| Compound | Case | Theory | Remark | Result |
|---|---|---|---|---|
| amorphous Ga-Zn mixed oxide with a molar Ga-to-Zn ratio of 1:5 | O atom (bonded to 1 Ga and 3 Zn; 2.76 Å from the defect) at an O vacancy with one H 2.4 Å away (charge -1; as H on metal; the missing O was bonded to 4 Zn; the metals nearest to the vacant site are Zn at 1.6 Å, Zn at 1.6 Å, Zn at 1.8 Å, Zn at 2.3 Å and Zn at 3.2 Å) | r2SCAN | such values missed their lab check; a learned potential made the glass; the structure isn't a minimum in HSE06; it may ionize in a larger cell; metals trap two of the electrons, and in HSE06 such forms are almost never as stable as charge +1 | quadrupole coupling C_Q of ¹⁷O 4.82 MHz; field-gradient asymmetry η 0.36 |
| amorphous In-Ga mixed oxide with a molar In-to-Ga ratio of 1:5 | O atom (bonded to 2 Ga at 1.80 to 1.82 Å), defect-free, melt-quenched sample 5 | LAK on r2SCAN geometries | such values missed their lab check; a learned potential made the glass | quadrupole coupling C_Q of ¹⁷O -4.64 MHz |